With hybrid DFT (HSE06), we obtain for the (11-20) face of Cu2CaBaSi2 (P-3m1, no. 164) (d_slab = 6.1 Å) a vacuum work function of 3.0 eV.
With DFT (r2SCAN), we obtain for the (001) face of NiHf3Ge2 (Pnma, no. 62) (d_slab = 10.2 Å) a vacuum work function of 4.2 eV.
With DFT-PBEsol, we obtain for the (110) face of Pd2Ba3Ge4 (C2/m, no. 12) (d_slab = 15.9 Å) a vacuum work function of 3.1 eV.
With DFT (LDA), we obtain for the (111) face of fluorite-type Ga2Au (d_slab = 3.5 Å) (remark: doubtful) a vacuum work function of 4.5 eV.